Crystal; Space group; System; expt.; Method; Remark; Result
LiGaSe2; #122; -; -; PBEsol; -; "C13 34.19 GPa; C33 52.86 GPa; C44 26.37 GPa; polycrystalline Poisson's ratio ν (Hill average) 0.308; vL (polycrystal) 3.810 km/s; vt (polycrystal) 2.005 km/s"
Na2HCl; #166; -; -; PET-OMat-S+D3(BJ) (machine-learned potential); without LO-TO splitting; highest optical phonon frequency at Γ 695 1/cm
Ti2Ta3Nb3C4; #156; -; -; optB88-vdW; doubtful; DOS within ~0.4 eV of EF 0.578 states/eV per atom
ZrTaN2; #187; -; -; WC; -; volume per atom 13.0 Å3/atom
TiWN2; #123; -; -; optB86b-vdW; -; theoretical VBM–CBM gap 0.00 eV
Nb2S5; #139; -; -; LDA; -; "theoretical density 2.481 g cm⁻³; mean NN distance 2.300 Å; a-axis length 6.387 Å; lattice constant c 11.36 Å; avg. NN distance at the S site (2 neighbors) 2.317 Å"
CuSn4; #68; ε_biax = +3% in the (010) plane, all other strains zero; -; PET-MAD-S 1.6 (machine-learned potential); doubtful; "strain energy Es 18.08 meV atom⁻¹; average in-plane stress (σxx + σyy)/2 (tensile > 0) 3.604 GPa"
PbSnGeTe4; -; 2D slab; -; PBEsol; -; "a-axis length 4.180 Å; mean NN distance 2.932 Å; thickness between the outermost atoms 11.04 Å"
33R-SiC; R3m; -; "a = 3.08, c = 83.1 Å (33R); SiC (α (6H), P63mc): density = 3.2 g/cm³"; LDA; -; "a-axis length 3.067 Å; lattice constant c 82.77 Å; theoretical density 3.259 g cm⁻³; mean NN distance 1.878 Å; minimum distance from Si to any other atom 1.877 Å"
Ti3HfCN3; #160; -; -; PBE; -; E_f -1.52 eV atom⁻¹
CoCu2; P-3m1; -; -; PET-OMat-S (machine-learned potential); -; bulk modulus K 157 GPa
InAlAs2; #216; -; -; MACE-MPA-0+D3(BJ) (machine-learned potential); -; volume per atom 25.5 Å3/atom
Ti3Si3N8; #174; -; -; PBE; -; "a-axis length 8.080 Å; lattice constant c 3.052 Å; theoretical density 3.271 g cm⁻³; mean NN distance 1.799 Å"
L12 Fe3Ni; -; -; -; r2SCAN; -; volume per atom 11.6 Å3/atom
Y2MnFeO6; #225; -; -; PBE; -; "theoretical density 5.762 g cm⁻³; mean NN distance 2.046 Å; a-axis length 7.625 Å; avg. NN distance at the Y site (12 neighbors) 2.696 Å"
In2Ga2SSe3; -; 2D slab, +2.4% equibiaxial in-plane strain; -; PET-OMat-S (machine-learned potential); -; "strain energy Es 8.538 meV atom⁻¹; average in-plane stress (tensile positive) 1.630 N/m"